* gas-phase reaction SbH2(NCO) → SbH2 + NCO: PBE0-D3(BJ) Sb-N bond length to the leaving ligand in the reactant 2.031 Å, total Wiberg-Mayer bond order to the leaving ligand 0.75, relaxed stretching force constant of the bond being broken 247 N/m, QTAIM charge of the leaving ligand in the reactant -0.65 e, vertical bond dissociation energy, electronic energy only 323 kJ mol⁻¹